First-principles data

1. S incorporated on an interfacial Ni lattice site in a commensurate NiAl(110)/Ru(0001) heterostructure, substituting on the most open Ni site, one solute atom per 0.93 nm², matched at 8:15 surface cells, rotated by 30°, Ru strained by -0.2% and -2.2%: r2SCAN (remark: not checked against measurements; an idealized interface, with no sites tried inside the Ru) segregation energy from a substitutional site in bulk NiAl (negative if bound) -1.89 eV
2. am-SiO2 with a surface OH concentration of 4.1 per nm², Cl atom (bonded to In; accepting an H bond from O) of intact adsorbed InCl3, adsorbate coverage of 0.69 per nm²: HSE06 ΔSCF on r²SCAN+rVV10 geometries (remark: its lab check passed, but had no case like this; one small patch, and a learned potential made the glass; the surface is metastable, as it has a lower form) core-level Cl 2p3/2 binding energy (from the vacuum level of the adsorbate-free surface, calibrated to one measured line) 204.97 eV
3. diamond cubic Si (space group Fd-3m), B interstitial, charge +1, atom: B with 5 Si at 2.02 to 2.25 Å, part of the defect: r²SCAN ΔSCF (remark: such values missed their lab check, which had only other elements; one k-point can split like atoms by about 0.3 eV) core-level B 1s binding-energy shift (relative to B on Si's site at charge -1) 1.74 eV, initial-state part of the B 1s shift (relative to B on Si's site at charge -1) 1.88 eV, final-state (screening) part of the B 1s shift (relative to B on Si's site at charge -1) -0.14 eV
4. Rh (space group Fm-3m): r2SCAN bulk modulus 280 GPa; vs measured: bulk modulus = 270.4 GPa (300 K)
5. gaseous W(CO)(NH3)⁻, quartet, anion of: ammine(carbonyl)tungsten: r²SCAN-D4//ωB97X-D3(BJ) electronic energy of the sextet relative to the quartet 0.43 eV
6. GaN(10-10) surface with one OH on every surface Ga atom and one H on every surface N atom, etch step *Ga + *OH + HF(g) → *Ga-F + H2O(g) (HF turning OH into H2O), 0.99 nm² surface cell: HSE06-D3(BJ)//r²SCAN+rVV10 theoretical gap of the thin slab with its surface states (before the step) 3.84 eV, highest occupied level of the slab (before the step, relative to vacuum) -7.14 eV, lowest unoccupied level of the slab (before the step, relative to vacuum) -3.30 eV, theoretical gap of the thin slab with its surface states (at the transition state) 3.84 eV, theoretical gap of the thin slab with its surface states (after the step, with any gaseous product gone) 3.84 eV, highest occupied level of the slab (after the step, with any gaseous product gone, relative to vacuum) -7.41 eV
7. gas-phase reaction SiBr3Cl → SiBr2Cl + Br: a collision-limit estimate on CCSD(T)//PBE0-D3(BJ) with Lindemann falloff (remark: not checked against measurements) log10 of an upper bound on the rate constant in s⁻¹ (300 °C, in 100 Pa of N2) -17.5
8. gaseous CoF2(NH2), name: amidodifluorocobalt: PBE0-D3(BJ)//ωB97X-D3(BJ) (remark: not checked against measurements) vertical ionization energy 10.36 eV, vertical electron affinity 2.27 eV
9. a free-standing (001) film of 6 cation layers cut from monoclinic (P21/c) Hf0.5Zr0.5O2, Hf and Zr in alternate planes, at -1.5% biaxial strain, bare: r²SCAN+rVV10 (remark: not checked against measurements) spacing between cation layers 1 and 2 (counted from the face with the higher vacuum level) 2.680 Å, spacing between cation layers 2 and 3 (counted from the face with the higher vacuum level) 2.671 Å, spacing between cation layers 3 and 4 (counted from the face with the higher vacuum level) 2.667 Å, spacing between cation layers 4 and 5 (counted from the face with the higher vacuum level) 2.672 Å, spacing between cation layers 5 and 6 (counted from the face with the higher vacuum level) 2.675 Å
10. porous organosilicate glass (SiCOH) with two methyl groups to three Si (modelled as Si27C18O45H54), reaction Si-O + HCl → Si-Cl + H-O of one molecule with one Si-O bond, at the bond with the lowest transition state found: r²SCAN+rVV10 (remark: barely checked against measurements; the glass is a bond-switching model; probably about 0.2 eV too low, to judge by coupled cluster on molecules; a higher saddle may lie on the way) activation barrier (from the molecule's lowest state beside the bond) 1.27 eV
11. Ni (space group Fm-3m), He interstitial, ferromagnetic, under 1 bar of He, if no compound forms: r²SCAN on rescaled RPBE geometries (remark: not checked against measurements; this functional tends to overestimate metals' moments) log10 of the solubility in He atoms per host atom (100 °C) -70.3, log10 of the solubility in He atoms per host atom (400 °C) -41.5, log10 of the solubility in He atoms per host atom (800 °C) -28.1
12. bare Ta(110), ordered monolayer of the thiol C6H6S (R-SH → RS* + ½ H2, R = phenyl), 4.35 molecules per nm², 2 per cell: optB88-vdW on rev-vdW-DF2 geometries (remark: not checked against measurements) reaction energy per molecule (from the uncoated surface and the gas, negative if favourable) -3.11 eV